Computed values

crystal	case	theory	remark	length of the reacting Ru–N bond in the transition-state structure [Å]	length of the reacting Ru–C bond in the transition-state structure [Å]
dried non-crystalline SiO2 featuring exposed, strained Si sites and free OH groups at an areal density of 1.4 nm⁻²	reaction [C6H6N]* + Ru(tmm)(CO)3 → [C6H6N]Ru(tmm)(CO)2* + CO (Ru(tmm)(CO)3 = tricarbonyl(trimethylenemethane)ruthenium) at a full inhibitor layer of aniline (bound by aniline → C6H6N* + H*; 1.4 per nm²), 1.45 nm² cell	r²SCAN+rVV10	an unconfirmed saddle; one patch of a glass that a learned potential made; the slab has a lower form	2.94	2.80
amorphous Si3N4 surface with 4.3 NH2 nm⁻² and 4.3 NH nm⁻²	reaction Ru(chd)(CO)3 → Ru(chd)(CO)2* + CO (Ru(chd)(CO)3 = tricarbonyl(1,3-cyclohexadiene)ruthenium) at a full inhibitor layer of butanal (bound by butanal → C4H8O*; 0.9 per nm²), 1.16 nm² cell	r²SCAN+rVV10	an unconfirmed saddle; one patch of a glass that a learned potential made; the slab has a lower form	2.89	2.45